formula & space group & case & functional & remark & result \\
\hline
cubic perovskite caesium cadmium fluoride & Pm-3m & - & hybrid DFT (HSE06) & - & calculated largest gap near E$_F$ 5.379 eV; calculated E$_{gap}$ (HOMO-LUMO) 5.379 eV \\
tetragonal CrRh$_8$ (100) & #139 & thickness t = 8.0 Å & mBEEF & - & workfunction 4.32 eV \\
In3Ga3P4Sb2 & P1 & neutral Sb-on-Ga antisite (next to 1 In, 1 P and 2 Sb), 36-atom cell & DFT (r2SCAN) & - & average outward relaxation of the first-neighbor shell around the defect 0.379 Å; largest atomic shift in the host crystal 1.019 Å \\
rhombohedral Hf$_2$InN & #160 & neutral hafnium vacancy (V$_{Hf}$) (site 2 of 2), 28 atoms/cell & hybrid DFT (HSE06) & - & electronic DOS in a window of about ±0.4 eV centered on the Fermi energy 0.291 states/eV per atom \\
hexagonal Hf$_4$C$_2$SbAs & #187 & substitutional zirconium on the hafnium site (Zr$_{Hf}$) (site 1 of 2), 1-in-16 replacement & hybrid DFT (HSE06) & - & energy of substitution -0.12 eV \\
hexagonal YAuSi (10$\bar{1}$0) & #189 & thickness t = 12.0 Å & hybrid DFT (HSE06) & - & electronic DOS in a window of about ±0.2 eV centered on the Fermi energy 0.185 states/eV per atom \\
monoclinic RbNaMgO$_2$ (001) & #15 & thickness t = 6.9 Å & r2SCAN+D3(BJ) & - & conduction band minimum below the vacuum level 1.67 eV \\
monoclinic NaHClBr & #8 & - & DFT-PBEsol & - & bulk modulus 14 GPa \\
cubic PtAu$_7$ & #225 & neutral gold vacancy (V$_{Au}$) (next to 12 Au), 32 atoms/cell & hybrid DFT (HSE06) & - & electronic DOS in a window of about ±0.4 eV centered on the Fermi energy 0.242 states/eV per atom \\
Pd13Tl9 & P-3m1 & neutral Tl vacancy (site 2 of 3), 44-atom cell & DFT-PBEsol & - & electronic DOS in a window of about ±0.4 eV centered on the Fermi energy 0.402 states/eV per atom \\
MoPt4Ni3 & C2/m & Au substituting for Ni (next to 4 Mo and 8 Pt), 1 in 12 & SevenNet-l3i5 (machine-learned potential) & - & energy of substitution 1.45 eV \\
Ta5Mo3 & Pmm2 & neutral Ta-on-Mo antisite (next to 4 Mo and 4 Ta), 32-atom cell & DFT (r2SCAN) & - & average outward relaxation of the first-neighbor shell around the defect 0.032 Å; largest atomic shift in the host crystal 0.033 Å \\
tetragonal Nb$_5$W$_4$Mo (101) & #123 & thickness t = 9.4 Å & HISS & doubtful: it includes the strain energy of another functional's geometry & surface energy σ 3.59 J/m^2 \\
rhombohedral TaNb$_4$VN$_6$ & #146 & neutral vanadium-on-tantalum antisite defect, 48 atoms/cell & DFT (r2SCAN) & - & average outward relaxation of the first-neighbor shell around the defect -0.025 Å; largest atomic shift in the host crystal 0.034 Å \\
rhombohedral Cd$_2$In$_2$O$_5$ & #160 & neutral indium vacancy (V$_{In}$) (5-fold site), 36-site supercell, all Δμ = 0 relative to the elemental phases & r2SCAN+D4 & - & energy of formation 8.73 eV \\
cubic AuCu$_4$Sn & #216 & - & DFT (r2SCAN) & - & unit cell dimension a 6.974 Å \\